r²SCAN predicts that copper substituted for silicon at the (111) twin boundary in MnP-structured NiSi (solute coverage 2.63 atoms/nm²) (remark: the solute's site lies off the boundary plane) has a nearest-neighbor Cu-Si distance (shortest) of 2.19 Å, a nearest-neighbor Cu-Ni distance (shortest) of 2.35 Å, a net atomic charge of the Cu solute from Bader analysis of -0.14 e and a solute-induced expansion normal to the boundary (relative to the clean boundary) of -0.13 Å.